## Ga7AlAs8 (space group F-43m), Rh_{Ga} defect, ordered alloy, Wyckoff position 4a, coordinated by 4 As at an average distance of 2.46 Å
DFT (r2SCAN) results
nearest-neighbour Rh–As distance, charge state +2: 2.38 Å
distance of the Rh atom from the lattice site, charge +2: 0.06 Å
nearest-neighbour Rh–As distance, charge state +1: 2.39 Å
distance of the Rh atom from the lattice site, charge +1: 0.01 Å
nearest-neighbour Rh–As distance, charge state 0: 2.37 Å
distance of the Rh atom from the lattice site, charge 0: 0.09 Å